Simulation summary

- aluminium nitride (AlN) (space group P63mc), Na replacing Al at a screw-type threading dislocation with a c-type Burgers vector, pure screw, b = [0001] along its own line, minimum-energy core found, single defect in a cell 10.0 Å long along the line: r²SCAN distance from Na to its nearest atom (in the bulk, charge -2) 2.18 Å, Löwdin charge of Na (in the bulk, charge -2) 0.81 e
- ZnTe (space group F-43m), Na on Zn's site at the Te core of the 30° Shockley partial, Burgers vector 1/6⟨112⟩, line along ⟨110⟩, glide plane (111), lowest core structure found, one defect per 17.3 Å of line: r²SCAN distance from Na to its nearest atom (at the core, charge +1) 2.88 Å, Löwdin charge of Na (at the core, charge +1) 0.60 e, distance of its best site from the core's centre (charge +1) 0.4 Å, excess Voronoi volume of its best site in the clean core (charge +1) -2.2 %